Calculated properties

[DD-RSH-CAM] TmAcWO6 in P312, Mg on Ac's site (remark: 4f levels left out): acceptor ionization energy (0/−) = 2.23 eV, acceptor level (0/−) below E_c = 3.81 eV
[r²SCAN] PbAgPr in No. 186, (101̄2)-oriented surface, outermost layer a half-occupied layer of Ag, subsurface Pb and 2 Pr: work function Φ = 3.35 eV
[r²SCAN with HSE06 band edges] ordered MgSn₀.₅Si₀.₅P₂ in No. 82, O-for-P substitution, at the allowed chemical potentials that minimize its formation energy: formation energy for E_F in the middle of the band gap = 2.16 eV
[r²SCAN with HSE06 band edges] magnesium cyanamide in No. 194, Mg self-interstitial, at the allowed chemical potentials that minimize its formation energy: formation energy for E_F in the middle of the band gap = 3.83 eV
[r²SCAN] cubic Laves phase Rh₂Y, (100)-oriented surface, outermost layer Y, subsurface 2 Rh and, on the other side, outermost layer 2 Rh, subsurface Y: surface energy γ̄ (mean of top and bottom surfaces) = 2.02 J m⁻², average isotropic surface stress (positive = tensile) = 2.2 N/m
[r²SCAN] In₃Zr in No. 139, (101)-oriented surface, outermost layer a half-occupied layer of In, subsurface In, In and Zr: work function Φ = 4.30 eV
[r²SCAN+rVV10] RuBaP in No. 129: exfoliation energy = 43.1 meV Å⁻², energy cost per atom of exfoliating a layer = 117 meV per atom, monolayer DOS at E_F = 0.51 per eV per atom, single-layer work function Φ = 2.96 eV, M_tot (monolayer) = 0.64 μB per formula unit
[r²SCAN] hexagonal zirconium monophosphide in No. 194, dilute solid solution of zinc (remark: it replaces Zr; with a chemical potential of -2.98 eV for the replaced atom): solution energy relative to the elemental solute = 0.52 eV